First-principles data

1. AlMe2Cl adsorbed on fluorinated hexagonal La2O3(0001), with 15.0 F per nm², not dissociated, surface concentration 0.83E14 cm-2: RPBE-D3//r2SCAN+rVV10 (remark: not checked against measurements; one of several forms of this termination; the surface is metastable, as it has a lower form) E(adsorbate/surface) − E(surface) − ½E([AlMe2Cl]2) -0.72 eV